Simulation summary

Within HSEsol, Bi$_{Te}$ (site 5 of 5) in Zr$_4$SnSe$_5$Te$_5$ (P3m1) (1 in 15) is found to have a DOS within ~0.4 eV of E$_F$ of 0.185 states/eV per atom. Within r²SCAN, O$_{i}^{0}$ in VGa$_2$O$_4$ (Imma) (28-atom cell) is found to have a DOS within ~0.4 eV of E$_F$ of 0.185 states/eV per atom, a total spin magnetic moment of the cell of 0.001 μB and a maximum local spin moment of 2.181 μB.